[rev-vdW-DF2] CH2C(N)CHO adsorbed on Cu(111): shortest interfacial N–Cu bond, adsorbate N to surface Cu = 1.93 Å, shortest interfacial O–Cu bond, adsorbate O to surface Cu = 2.11 Å, longest C-H bond length in the adsorbate = 1.11 Å, longest C–C bond in the adsorbed species = 1.48 Å, length of the C–N bond in the adsorbed state = 1.37 Å, length of the C–O bond in the adsorbed state = 1.24 Å